Calculated properties

At the r2SCAN + T-matrix and Boltzmann transport level, C in an interstitial position in Si (charge state 0, 1×10²⁰ defects per cm³) (remark: this method missed its lab check; rough, as its electronic state depends on the k-points; rough, as an atom is too loosely held to be harmonic) shows a κL reduction at 300 K of 59 % and an extra thermal resistivity at T = 300 K of 8.6 m K/kW.
According to HSE06 (partly with r2SCAN force constants) + T-matrix and Boltzmann transport, an As substitutional on In in InP (charge state +2, free-carrier scattering neglected, defect concentration 1 × 10²⁰ cm⁻³) (remark: the same calculation in r2SCAN missed its lab check on dopants that give free carriers; the defect's scattering is probably a little low) has a κL reduction at 300 K of 50 % and an extra thermal resistivity at T = 300 K of 14 m K/kW.
At the HSE06 (partly with r2SCAN force constants) + T-matrix and Boltzmann transport level, a Pt substitutional on Ga in β-Ga2O3 (1×10²⁰ defects per cm³ on octahedral gallium sites, each of charge +1, ignoring scattering by free electrons and holes, mean over crystal directions) (remark: the same calculation in r2SCAN missed its lab check on dopants that give free carriers; the defect's scattering is probably a little low; probably a little high, from the phonon mesh) shows a κL reduction at 300 K of 9.4 % and an extra thermal resistivity at T = 300 K of 6.4 m K/kW.
According to PBEsol (partly with r2SCAN force constants) + T-matrix and Boltzmann transport, Al in an interstitial position in Ge (charge state +1, free-carrier scattering neglected, defect concentration 1 × 10²⁰ cm⁻³) (remark: the same calculation in r2SCAN missed its lab check on dopants that give free carriers; from a small supercell, whose images affect the defect strongly; the host's gap nearly or wholly closes in this functional) has a κL reduction at 300 K of 30 % and an extra thermal resistivity at T = 300 K of 8.4 m K/kW.